Computed values

We ran DSH on SrCdBiF (P4/nmm, No. 129) (uniaxially strained by +1% along [110]) and found that its calculated band-gap energy is 1.05 eV.

We ran MACE-MPA-0 (machine-learned potential) on CdGe2 (R-3m) and found that its volume is 22.9 Å^3/atom.

When KLaSi2O6 (Fm-3m, No. 225) is calculated with LC-ωPBE, the lowest zone-centre optic mode frequency (negative when imaginary) is 201.8 cm-1.

We ran r²SCAN+SOC on In5P4As (I-4m2) and found that its volume is 26.3 Å^3/atom.

We ran HISS+SOC on Hg2Zn2SSe3 (R3m, No. 160) and found that its calculated lowest direct band-gap energy E_dir is 0.854 eV and its harmonic mean of the directional hole effective masses is 0.209 m_0.

When SrZnPtO4 (P2/m) is calculated with GGA-PBEsol, the transverse elastic wave velocity in the polycrystal is 2.574 km s⁻¹ and the Debye temperature ΘD from the average sound velocity is 358.5 K.

When LaPt (P63/mmc, No. 194) is calculated with r²SCAN, the volume is 26.6 Å^3/atom.

When LaCN2F (Cmcm) is calculated with PET-OMAD-S (machine-learned potential) (remark: without LO-TO splitting), the top zone-centre optical mode is 2030 cm-1.

We ran DD-r²SCANH on BeZn2Te3 (Imm2, No. 44) and found that its calculated band-gap energy is 3.07 eV.

We ran BLYP on Pd2AgZn (P4/mmm) (on the lattice of Au2AgZn) (remark: doubtful) and found that its mean magnitude of the group velocity on the Fermi surface is 9.670 10⁵ m/s.

We ran HSE on Ta2Nb2CN (P3m1, No. 156) (under biaxial strain of -2% in the (11-20) plane) and found that its volume is 13.2 Å^3/atom.

We ran PET-OMAD-S (machine-learned potential) on CsLiTe (P4/nmm, No. 129) and found that its volume is 33.8 Å^3/atom.

We ran GGA-PBEsol on InGa2AlP3N (Pmm2, No. 25) and found that its calculated band-gap energy is 0.00 eV.

We ran PET-OMat-S (machine-learned potential) on La2CuSbS5 (Ima2, No. 46) and found that its ΔEf is -1.32 eV/atom.

We ran r²SCAN on NiTeSe (P3m1, No. 156) and found that its volume is 20.7 Å^3/atom.

When YPd (Cmcm, No. 63) (ε = +2.4% along [010], all other strain components zero) is calculated with MEAM (force field), the lowest zone-centre optic mode frequency (negative when imaginary) is 15.18 cm-1.